Relaxed structures from a DFT study of the gas-phase protolysis ScHBr2 + H2 → ScH2Br + HBr

They can include metastable forms and fragments. Learned potentials proposed many of the starting structures.

The products' complex (2 Br, 3 H and 1 Sc atoms, singlet), relaxed in ωB97X-D3(BJ):
6
pbc="F F F"
Sc -0.006 0.474 -0.658
Br 1.724 0.903 1.077
Br -0.964 -1.615 0.909
H 0.501 -0.285 -2.213
H -1.383 1.629 -0.811
H 0.128 -1.105 1.696
